(0001)-oriented Fe<sub>4</sub>CoGe<sub>2</sub> surface (space group R-3m) | r2SCAN meta-GGA | NH<sub>3</sub> adsorption energy ΔE<sub>ads</sub> in the molecular state from r2SCAN: -0.92 eV
(101)-oriented Ba<sub>2</sub>ZnGe<sub>2</sub>O<sub>7</sub> surface (space group P-42<sub>1</sub>m) | band alignment in G0W0 (on r2SCAN's bands) (remark: about 0.6 eV more on a face of like energy) | limiting energy barrier from CdTe calculated with one-shot GW: 1.20 eV